First-principles data

HSEsol gives Li<sub>2</sub>BiNbO<sub>6</sub> (space group R-3) a calculated E<sub>gap</sub> of 2.52 eV.